Computed values

We ran rev-vdW-DF2 on WOF₄ on Si-terminated tetragonal WSi₂(112) with 18.5 preadsorbed W atoms per nm² (surface cell area 1.24 nm²) (remark: an adsorbed state may be short-lived; it may split as it lands; the layer is metastable) and found that its nearest-neighbor distance from adsorbate W to surface W is 2.76 Å, its shortest interfacial F–W bond, adsorbate F to surface W is 1.96 Å, its shortest interfacial O–W bond, adsorbate O to surface W is 1.95 Å, its largest W-F bond length inside the adsorbate is 2.31 Å and its W–O bond length in the adsorbate is 1.84 Å.